First-principles data

According to r2SCAN with half a core hole, an O atom (neighbours Ga at 1.84 Å (which has 4 O), Zn at 1.89 Å (3 O), In at 2.09 Å (4 O); 2.82 Å from the defect) at an O vacancy (charge +2; the missing O was bonded to 1 In, 1 Ga and 1 Zn; nearest metals In at 2.3 Å, Zn at 2.4 Å, Ga at 2.7 Å, Zn at 2.9 Å and Zn at 3.5 Å) in amorphous InGaZnO4 of low density (4.75 g/cm³) (1 eV broadening, energy scale calibrated to ZnO's measured peak) (remark: not checked against measurements; a learned potential made the glass; includes a lasting rearrangement of the glass) has a peak cross-section of the O K-edge absorption (1st of 5 peaks) of 1.17 Mb, a peak cross-section of the O K-edge absorption (2nd of 5 peaks) of 0.90 Mb, a peak cross-section of the O K-edge absorption (3rd of 5 peaks) of 0.82 Mb, a peak cross-section of the O K-edge absorption (4th of 5 peaks) of 0.72 Mb and a peak cross-section of the O K-edge absorption (5th of 5 peaks) of 0.65 Mb.
According to r2SCAN with a full core hole, an O atom (of a hydroxyl; neighbours Zn at 1.93 Å (which has 4 O), Zn at 2.07 Å (4 O), In at 2.43 Å (5 O); H at 0.979 Å; 0.98 Å from the defect) at interstitial H (charge +1; as a hydroxyl; nearest metals Zn at 2.4 Å, Zn at 2.5 Å, In at 2.8 Å, Ga at 3.0 Å and In at 3.1 Å) in amorphous mixed oxide of indium, gallium and zinc in the atomic proportions 2:1:2 (convolved with a 1 eV broadening function, energies calibrated on the observed peak of ZnO) (remark: not checked against measurements; a learned potential made the glass) has a peak cross-section of the O K-edge absorption (1st of 3 peaks) of 1.44 Mb, a peak cross-section of the O K-edge absorption (2nd of 3 peaks) of 1.43 Mb and a peak cross-section of the O K-edge absorption (3rd of 3 peaks) of 0.40 Mb.
According to LAK with a full core hole on r2SCAN geometries, an O atom (neighbours In at 2.07 Å (which has 5 O), In at 2.12 Å (6 O), In at 2.14 Å (6 O)) in amorphous mixed oxide of indium, gallium and zinc in the atomic proportions 4:2:3 (melt-quench model no. 3, without defects, 1 eV smearing, energy calibration from the experimental ZnO peak position) (remark: not checked against measurements; a learned potential made the glass) has a peak cross-section of the O K-edge absorption (1st of 4 peaks) of 1.00 Mb, a peak cross-section of the O K-edge absorption (2nd of 4 peaks) of 0.57 Mb, a peak cross-section of the O K-edge absorption (3rd of 4 peaks) of 0.53 Mb and a peak cross-section of the O K-edge absorption (4th of 4 peaks) of 0.42 Mb.
According to LAK with a full core hole on r2SCAN geometries, an O atom (neighbours Ga at 1.86 Å (which has 4 O), Zn at 1.99 Å (4 O), Zn at 2.00 Å (5 O), In at 2.42 Å (6 O); 2.08 Å from the defect) at an O vacancy (charge +2; the missing O was bonded to 2 In and 2 Zn; nearest metals Zn at 2.3 Å, In at 2.4 Å, Zn at 2.5 Å, In at 2.6 Å and Zn at 3.0 Å) in amorphous mixed oxide of indium, gallium and zinc in the atomic proportions 5:1:6 (convolved with a 1 eV broadening function, energies calibrated on the observed peak of ZnO) (remark: not checked against measurements; a learned potential made the glass) has a peak cross-section of the O K-edge absorption (1st of 4 peaks) of 1.08 Mb, a peak cross-section of the O K-edge absorption (2nd of 4 peaks) of 0.69 Mb, a peak cross-section of the O K-edge absorption (3rd of 4 peaks) of 0.51 Mb and a peak cross-section of the O K-edge absorption (4th of 4 peaks) of 0.49 Mb.
At the r2SCAN with half a core hole level, an O atom (neighbours In at 2.07 Å (which has 5 O), In at 2.17 Å (6 O), In at 2.24 Å (6 O); 2.66 Å from the defect) at an O vacancy (charge +2; the missing O was bonded to 4 In; nearest metals In at 2.1 Å, In at 2.2 Å, In at 2.3 Å, In at 2.7 Å and In at 3.5 Å) in amorphous In2O3 (convolved with a 1 eV broadening function, energies calibrated on the observed peak of ZnO) (remark: not checked against measurements; a learned potential made the glass; the structure isn't a minimum in HSE06; includes a lasting rearrangement of the glass) shows a peak cross-section of the O K-edge absorption (1st of 4 peaks) of 1.17 Mb, a peak cross-section of the O K-edge absorption (2nd of 4 peaks) of 0.66 Mb, a peak cross-section of the O K-edge absorption (3rd of 4 peaks) of 0.86 Mb and a peak cross-section of the O K-edge absorption (4th of 4 peaks) of 0.68 Mb.
According to LAK with a full core hole on r2SCAN geometries, an O atom (of a hydroxyl; neighbours In at 2.17 Å (which has 5 O), Zn at 2.26 Å (6 O), In at 2.27 Å (5 O); H at 0.971 Å; 0.97 Å from the defect) at interstitial H (charge +1; as a hydroxyl; nearest metals In at 2.5 Å, In at 2.6 Å, Zn at 2.7 Å, In at 2.8 Å and Zn at 2.8 Å) in amorphous mixed oxide of indium, gallium and zinc in the atomic proportions 1:1:2 (convolved with a 1 eV broadening function, energies calibrated on the observed peak of ZnO) (remark: not checked against measurements; a learned potential made the glass) has a peak cross-section of the O K-edge absorption (1st of 2 peaks) of 1.18 Mb and a peak cross-section of the O K-edge absorption (2nd of 2 peaks) of 1.04 Mb.
At the r2SCAN with a full core hole level, the mean spectrum of 8 random O atoms in amorphous mixed oxide of indium, gallium and zinc in the atomic proportions 3:1:1 (melt-quench model no. 4, without defects, 1 eV smearing, energy calibration from the experimental ZnO peak position) (remark: not checked against measurements; a learned potential made the glass) shows a peak cross-section of the O K-edge absorption (1st of 2 peaks) of 0.89 Mb and a peak cross-section of the O K-edge absorption (2nd of 2 peaks) of 0.87 Mb.
At the r2SCAN with half a core hole level, an O atom (neighbours Ga at 1.87 Å (which has 5 O), Ga at 1.89 Å (5 O), In at 2.07 Å (5 O); 3.64 Å from the defect) at an O vacancy (charge +2; the missing O was bonded to 3 In; nearest metals In at 1.9 Å, In at 2.3 Å, In at 2.4 Å, In at 3.1 Å and Ga at 3.2 Å) in amorphous In-Ga oxide (In:Ga = 1:1) (1 eV broadening, energy scale calibrated to ZnO's measured peak) (remark: not checked against measurements; a learned potential made the glass) shows a peak cross-section of the O K-edge absorption (1st of 3 peaks) of 0.89 Mb, a peak cross-section of the O K-edge absorption (2nd of 3 peaks) of 0.84 Mb and a peak cross-section of the O K-edge absorption (3rd of 3 peaks) of 0.84 Mb.
At the LAK with a full core hole on r2SCAN geometries level, an O atom (neighbours Zn at 1.87 Å (which has 4 O), Zn at 2.01 Å (5 O), In at 2.18 Å (6 O), In at 2.18 Å (6 O)) in amorphous In-Zn-O with In:Zn = 1:1 (melt-quench model no. 3, without defects, 1 eV smearing, energy calibration from the experimental ZnO peak position) (remark: not checked against measurements; a learned potential made the glass) shows a peak cross-section of the O K-edge absorption (1st of 2 peaks) of 0.99 Mb and a peak cross-section of the O K-edge absorption (2nd of 2 peaks) of 0.90 Mb.
According to LAK with a full core hole on r2SCAN geometries, an O atom (neighbours Zn at 1.94 Å (which has 4 O), Zn at 2.00 Å (4 O), In at 2.12 Å (6 O), In at 2.15 Å (6 O)) in amorphous In-Zn-O with In:Zn = 1:3 (melt-quench model no. 4, without defects, 1 eV smearing, energy calibration from the experimental ZnO peak position) (remark: not checked against measurements; a learned potential made the glass) has a peak cross-section of the O K-edge absorption (1st of 2 peaks) of 1.20 Mb and a peak cross-section of the O K-edge absorption (2nd of 2 peaks) of 0.96 Mb.
At the r2SCAN with a full core hole level, an O atom (neighbours Ga at 1.84 Å (which has 4 O), In at 2.08 Å (5 O), In at 2.13 Å (5 O); 2.16 Å from the defect) at an O vacancy (charge +2; the missing O was bonded to 4 In; nearest metals In at 2.3 Å, In at 2.3 Å, In at 2.5 Å, In at 3.0 Å and In at 3.2 Å) in amorphous In-Ga-O with In:Ga = 3:1 (convolved with a 1 eV broadening function, energies calibrated on the observed peak of ZnO) (remark: not checked against measurements; a learned potential made the glass; includes a lasting rearrangement of the glass) shows a peak cross-section of the O K-edge absorption (the only peak) of 1.17 Mb.
According to r2SCAN with a full core hole, an O atom (neighbours Ga at 1.88 Å (which has 4 O), In at 2.10 Å (5 O), In at 2.11 Å (4 O); 2.62 Å from the defect) at an O vacancy (charge 0; the missing O was bonded to 4 In; nearest metals In at 1.7 Å, In at 1.9 Å, In at 2.4 Å, In at 2.7 Å and In at 3.5 Å) in amorphous mixed oxide of indium, gallium and zinc in the atomic proportions 4:1:1 (convolved with a 1 eV broadening function, energies calibrated on the observed peak of ZnO) (remark: not checked against measurements; a learned potential made the glass) has a peak cross-section of the O K-edge absorption (1st of 2 peaks) of 1.03 Mb and a peak cross-section of the O K-edge absorption (2nd of 2 peaks) of 0.38 Mb.
At the LAK with a full core hole on r2SCAN geometries level, an O atom (of a hydroxyl; neighbours Ga at 1.87 Å (which has 4 O), Ga at 1.95 Å (5 O); H at 1.002 Å; 1.0 Å from the defect) at interstitial H (charge +1; as a hydroxyl; nearest metals Ga at 2.4 Å, Ga at 2.4 Å, Ga at 2.7 Å, Ga at 2.7 Å and Ga at 2.7 Å) in amorphous Ga2O3 (convolved with a 1 eV broadening function, energies calibrated on the observed peak of ZnO) (remark: not checked against measurements; a learned potential made the glass) shows a peak cross-section of the O K-edge absorption (1st of 3 peaks) of 1.01 Mb, a peak cross-section of the O K-edge absorption (2nd of 3 peaks) of 1.37 Mb and a peak cross-section of the O K-edge absorption (3rd of 3 peaks) of 0.36 Mb.
At the r2SCAN with a full core hole level, an O atom (neighbours Ga at 1.83 Å (which has 4 O), Zn at 1.98 Å (4 O), In at 2.14 Å (5 O)) in amorphous In-Ga-Zn oxide (In:Ga:Zn = 1:1:4) (defect-free, quenched sample 3, 1 eV broadening, energy scale calibrated to ZnO's measured peak) (remark: not checked against measurements; a learned potential made the glass) shows a peak cross-section of the O K-edge absorption (1st of 5 peaks) of 0.94 Mb, a peak cross-section of the O K-edge absorption (2nd of 5 peaks) of 1.00 Mb, a peak cross-section of the O K-edge absorption (3rd of 5 peaks) of 0.87 Mb, a peak cross-section of the O K-edge absorption (4th of 5 peaks) of 0.46 Mb and a peak cross-section of the O K-edge absorption (5th of 5 peaks) of 0.45 Mb.
According to LAK with a full core hole on r2SCAN geometries, an O atom (of a hydroxyl; neighbours Ga at 1.97 Å (which has 4 O), Zn at 2.00 Å (4 O), Zn at 2.08 Å (4 O); H at 1.013 Å; 1.01 Å from the defect) at interstitial H (charge +1; as a hydroxyl; nearest metals Ga at 2.5 Å, Zn at 2.6 Å, Zn at 2.6 Å, Zn at 2.7 Å and Zn at 2.7 Å) in amorphous In-Ga-Zn oxide (In:Ga:Zn = 1:3:2) (1 eV broadening, energy scale calibrated to ZnO's measured peak) (remark: not checked against measurements; a learned potential made the glass) has a peak cross-section of the O K-edge absorption (1st of 2 peaks) of 1.05 Mb and a peak cross-section of the O K-edge absorption (2nd of 2 peaks) of 1.31 Mb.